First-principles data

compound	space group	system	method	remark	result	lab value
Mo3Ti4 (010)	Cm	thickness t = 7.9 Å	EAM (force field)	-	specific surface energy 1.91 J/m^2	-
In2Pd4ZrHf	P-6m2	-	GGA-PBEsol	-	density of states within about 0.2 eV of the Fermi energy 0.594 states/eV per atom; Voigt–Reuss–Hill shear modulus 44.15 GPa; Young's modulus (Voigt–Reuss–Hill average) 121.0 GPa; C11 236.1 GPa; C12 124.1 GPa; C13 106.9 GPa	-
chalcopyrite ZnSiAs2	I-42d	-	evGW0@PBEsol	-	computed width of the largest electronic gap close to E_F 1.305 eV; computed energy separation between the highest filled and lowest empty states 1.305 eV	band gap 1.74 eV
PbIr	Cmcm	-	r2SCAN-L	doubtful: it includes the strain energy of another functional's geometry	enthalpy of formation 0.16 eV/atom	-
Mo3B2	P4/mbm	Cr-for-Mo substitution (12-fold site), 1 out of 18	BEEF-vdW	-	density of states within about 0.4 eV of the Fermi energy 0.565 states/eV per atom	-
Nb4ScLu3Si4	I4mm	-	HSE	doubtful: it includes the strain energy of another functional's geometry	enthalpy of formation -0.72 eV/atom	-
CoRu4	-	film with its surfaces parallel to the (0001) planes, slab thickness ca. 11 Å, Miller indices {111} in the underlying cubic lattice, Cu substitution at the outermost Ru positions	DFT-LDA	doubtful	work function Φ 5.12 eV	-
Al2CoHf (001)	Cmcm	thickness t = 6.6 Å	HISS	-	computed band gap 0.00 eV	-
TaLaBa2O6	C2/m	S-for-O substitution (4-fold site), 16.7% S substitution	MN15	-	computed width of the largest electronic gap close to E_F 5.405 eV; computed energy separation between the highest filled and lowest empty states 5.405 eV	-
CoTeO3	Pnma	-	GGA-PBEsol	not the ground state	maximum spin magnetic moment on a single atom 2.491 Bohr magnetons	-
BaNiAuP	P4/nmm	(100) surface, 5.8 Å film	r²SCAN	-	density of states within about 0.2 eV of the Fermi energy 0.489 states/eV per atom	-
NiFe3Ir3	Cmcm	-	PET-OMat-S (machine-learned potential)	not the ground state	S-wave velocity of the polycrystalline material 2.509 km s⁻¹; Debye temperature Θ_D from the average sound velocity 353.7 K	-